Relaxed structures from a DFT study of a free-standing (0001) film of 10 cation layers cut from wurtzite (P63mc) ZnO; 2×2 cell, with 1 × (O²⁻ added on the positive face and O²⁻ taken off on the negative face) per 36 Å² cell

They can include metastable forms, forms that only their symmetry keeps from distorting, and reference structures, such as a clean host or a free molecule. Many lattices were held, and may come from another functional. Learned potentials proposed many of the starting structures, and made any amorphous part.

A film (40 O and 40 Zn atoms), relaxed in r2SCAN+rVV10:
80
Lattice="6.4613 0 0 3.2307 5.5957 0 0 0 39.2" pbc="T T F"
O 1.67 2.832 6.98
O 4.844 2.832 6.98
O 3.258 5.582 6.98
Zn 3.258 3.749 7.494
Zn 1.401 1.09 7.575
Zn 5.112 1.089 7.574
Zn 6.488 3.47 7.574
O 1.655 0.936 9.517
O 4.851 0.935 9.514
O 6.484 3.761 9.517
O 3.254 3.743 9.554
Zn 3.253 1.898 10.16
Zn 6.483 1.876 10.183
Zn 4.852 4.666 10.161
Zn 8.117 4.665 10.16
O 3.245 1.866 12.134
O 6.476 1.868 12.126
O 4.863 4.668 12.135
O 8.088 4.668 12.134
Zn 1.635 0.933 12.772
Zn 4.855 0.933 12.77
Zn 3.244 3.733 12.764
Zn 6.475 3.738 12.771
O 1.623 0.928 14.737
O 4.855 0.929 14.736
O 3.239 3.726 14.733
O 6.47 3.724 14.736
Zn 3.239 1.862 15.373
Zn 6.469 1.86 15.376
Zn 4.853 4.657 15.372
Zn 8.086 4.658 15.37
O 3.236 1.858 17.341
O 6.466 1.858 17.343
O 4.851 4.655 17.341
O 8.082 4.656 17.338
Zn 1.621 0.925 17.978
Zn 4.851 0.923 17.979
Zn 3.234 3.724 17.979
Zn 6.468 3.724 17.979
O 1.62 0.927 19.947
O 4.85 0.923 19.948
O 3.231 3.727 19.948
O 6.47 3.728 19.948
Zn 3.236 1.861 20.581
Zn 6.464 1.861 20.58
Zn 4.85 4.656 20.581
Zn 8.081 4.658 20.603
O 3.24 1.867 22.549
O 6.462 1.867 22.549
O 4.852 4.657 22.549
O 8.082 4.662 22.576
Zn 1.62 0.931 23.167
Zn 4.851 0.94 23.203
Zn 3.243 3.725 23.203
Zn 6.46 3.725 23.204
O 1.624 0.935 25.126
O 4.855 0.951 25.175
O 3.255 3.724 25.176
O 6.455 3.724 25.176
Zn 3.213 1.851 25.816
Zn 6.497 1.852 25.817
Zn 4.856 4.697 25.817
Zn 8.086 4.665 25.757
O 8.09 4.665 27.719
O 3.181 1.83 27.787
O 6.537 1.831 27.787
O 4.859 4.737 27.787
Zn 4.859 0.962 28.303
Zn 3.267 3.719 28.302
Zn 6.451 3.719 28.303
Zn 1.629 0.934 28.695
O 4.861 0.911 30.256
O 3.229 3.739 30.255
O 6.494 3.739 30.256
Zn 8.092 4.661 30.505
O 1.63 0.932 30.76
Zn 3.406 1.956 31.17
Zn 6.317 1.956 31.17
Zn 4.861 4.477 31.169
O 4.861 2.796 32.22
